DFT results

- Al$_{5}$Bi$_{2}$As$_{2}$Sb (R3m, rhombohedral): PET-OMAD-S (machine-learned potential) volume 27.5 Å³/atom
- intermetallic NbV$_{3}$Ni$_{4}$ (I4mm, tetragonal): HSE06 hybrid DFT volume 12.3 Å³/atom
- intermetallic Nb$_{2}$Ag (I4/mmm, tetragonal): DFT (PBEsol) volume 17.2 Å³/atom
- YSnSb2 (P4/mmm): PET-OMAD-S (machine-learned potential) volume 29.1 Å³/atom
- NbAuLi (Cmme), at 12 GPa: SG4 volume 14.2 Å³/atom
- intermetallic Hg$_{7}$Cu (Fmmm, orthorhombic): WC (remark: doubtful: it relaxed to a cell whose proportions differ from the given one's by over 8%) volume 19.8 Å³/atom
- V2W2CN3 (Pmm2): HSE06 hybrid DFT volume 9.3 Å³/atom
- Cu$_{2}$ZnSiSe$_{2}$Te$_{2}$ (Fmm2, orthorhombic), +2% uniaxial strain parallel to [001]: HSE06 hybrid DFT volume 24.3 Å³/atom
- intermetallic LaY$_{2}$Cu (P4mm, tetragonal): HSE12s volume 29.6 Å³/atom
- W2IrNi (Pmm2), +1.5% uniaxial strain along [100]: HSE12s volume 14.0 Å³/atom
- ordered AlP$_{0.5}$As$_{0.5}$ (P3m1, trigonal), -1.2% (0001) biaxial strain: GFN1-xTB (tight binding) volume 21.1 Å³/atom
- indium aluminum phosphide InAl$_{2}$P$_{3}$ (Cc, monoclinic): PET-OMAD-S (machine-learned potential) volume 21.9 Å³/atom